First-principles data

Rh at the Cu(111)/Ru(0001) coincidence interface, ground-state site, 1 solute atom / 0.72 nm², 13:12 surface-cell match, in-plane rotation 16.1°, strain in Ru -2.7% and -2.7% | r2SCAN meta-GGA (remark: an idealized interface, with no sites tried inside the Ru) | solute-to-nearest-Cu distance for the Rh solute: 2.48 angstrom | solute-to-nearest-Ru distance for the Rh solute: 2.57 angstrom | Q_Bader(Rh solute): -0.37 e | Rh solute Voronoi volume: 12.6 Å3